| compound | system | theory | remark | nearest-neighbour I_ads–Ti_surf distance [angstrom] | length of the longest Al-I bond within the adsorbed species [angstrom] |
|---|---|---|---|---|---|
| AlI3 adsorbed on Al-terminated Al3Ti(110) precovered with 17.9 Ti per nm² | 1.4 nm² cell | rev-vdW-DF2 | the surface itself rearranges; the program warned about an electronic state; an adsorbate has partly split; it may split as it lands | 2.78 | 3.08 |